Calculated properties

Compound	Space group	Theory	Result
NaNpO2(OH)2	P212121	DFT-r2SCAN	distance between the nearest oxygen and hydrogen atoms 0.97 Å; distance between the nearest neptunium and oxygen atoms 1.87 Å; distance between the nearest sodium and oxygen atoms 2.32 Å
Tl2FePu3O12	C2/m	DFT-r2SCAN	distance between the nearest plutonium and oxygen atoms 1.88 Å; distance between the nearest iron and oxygen atoms 1.90 Å; distance between the nearest thallium and oxygen atoms 2.79 Å
BaCuInSe3	Cmcm	r2SCAN+rVV10	distance between the nearest copper and selenium atoms 2.46 Å; distance between the nearest indium and selenium atoms 2.78 Å; distance between the nearest barium and selenium atoms 3.25 Å
Sr2Ir2Ga3	C2/m	DFT-r2SCAN	distance between the nearest iridium and gallium atoms 2.52 Å; distance between the nearest strontium and iridium atoms 3.07 Å